Calculated properties

Within r²SCAN, HoHSe in P-6m2 is found to have a frequency of the highest polar LO mode of 1219 cm-1.
rhombohedral GeP2Se6 in R3, rhombohedral was studied in r²SCAN and r²SCAN+rVV10, where its frequency of the highest polar LO mode equals 471 cm-1.
tetragonal MgBeS2 in I-42d, tetragonal was studied in r²SCAN, where its frequency of the highest polar LO mode equals 590 cm-1.
Within r²SCAN and r²SCAN+rVV10, beta-thorium(IV) chloride is found to have a frequency of the highest polar LO mode of 298 cm-1.
tetragonal Ag2MgSnS4 in P-42m, tetragonal was studied in r²SCAN, where its frequency of the highest polar LO mode equals 370 cm-1.
Within r²SCAN and r²SCAN+rVV10, tetragonal ordered BaSe0.5S0.5 in I41/amd, tetragonal is found to have a frequency of the highest polar LO mode of 239 cm-1.
Within r²SCAN, monoclinic PbCdOCl2 in P21/c, monoclinic is found to have a frequency of the highest polar LO mode of 505 cm-1.
orthorhombic BaHgS2 in Pmc21, orthorhombic was studied in r²SCAN and r²SCAN+rVV10, where its frequency of the highest polar LO mode equals 363 cm-1.
Within r²SCAN, orthorhombic CaReO4Cl·2H2O in Cmcm, orthorhombic (remark: has imaginary modes) is found to have a frequency of the highest polar LO mode of 3498 cm-1.
cubic ordered ZnSe0.25S0.75 in P-43m, cubic was studied in r²SCAN, where its frequency of the highest polar LO mode equals 331 cm-1.
Within r²SCAN, Zn4B6O12Te in I-43m is found to have a frequency of the highest polar LO mode of 1118 cm-1.
Within r²SCAN+U and HSE06, rhombohedral Ag3CrF6 in R-3c, rhombohedral is found to have a frequency of the highest polar LO mode of 582 cm-1.
Zn2GeF8 in C2/m was studied in r²SCAN, where its frequency of the highest polar LO mode equals 677 cm-1.
Within r²SCAN and HSE06, ziesite (copper(II) pyrovanadate) is found to have a frequency of the highest polar LO mode of 1020 cm-1.
Within r²SCAN+U and HSE06, trigonal SnV2O6 in P-31m, trigonal is found to have a frequency of the highest polar LO mode of 810 cm-1.
monoclinic TlPb2Cl5 in P21/c, monoclinic was studied in r²SCAN and r²SCAN+rVV10, where its frequency of the highest polar LO mode equals 226 cm-1.